compound	space group	theory	remark	enthalpy of mixing ΔH_mix from the Cmc21 end members Mg₂SiO₄ and Zn₂SiO₄ [meV per atom]
MgO₄SiZn	Cmc2₁	OFR2	doubtful: the cell and its end members may not have kept one structure	0.914